CaTa₂O₆ (#136), temperature: 300, grain: 20 / DFT (r2SCAN) / isotope-pure κ_ph at T = 300 K, averaged over directions (BTE, r2SCAN): 5.97 W/(m K) / Γ_4ph/Γ_total of heat-carrying phonons at 300 K (r2SCAN, BTE): 14.8 % / phonon mean free path at 50% cumulative lattice thermal conductivity at 300 K (BTE, r2SCAN): 18.3 nm